crystal; space group; method; result
Mg3PBr3; Pm; SCAN; effective mass of electrons 0.29 m₀
HfRe3S6Te2; P3m1; rVV10; "electronic density of states near the Fermi level (within about 0.4 eV) 0.766 states/eV per atom; Voigt–Reuss–Hill shear modulus 12.45 GPa; isotropic Young's modulus in the Voigt–Reuss–Hill (VRH) scheme 34.02 GPa; second-order elastic constant C11 69.30 GPa; second-order elastic constant C12 48.20 GPa; second-order elastic constant C13 24.90 GPa"
SrCaTi2O6; Pmc21; Hartree-Fock; computed energy gap 12.8 eV
NbIr3; Pm-3m; GGA-PBEsol; K0 349 GPa